Computed values

clean (1̄11) face of HfO₂ in the monoclinic phase, Hf atom (in C9H17HfN2; bonded to 2 N and 5 C, and to 3 O of the surface) of the adsorbed product of the step HfCp(NMe2)3 → Hf(C5H5)(NMe2)2* + NMe2*, coverage 0.76 per nm²
functional: HSE06 ΔSCF on r2SCAN+rVV10 geometries
remark: not checked against measurements; the product may have lower forms; less sure for a transition metal in a compound
Hf 4f7/2 core-level shift relative to Hf bonded to 3 N and 5 C in gas-phase HfCp(NMe2)3: 1.22 eV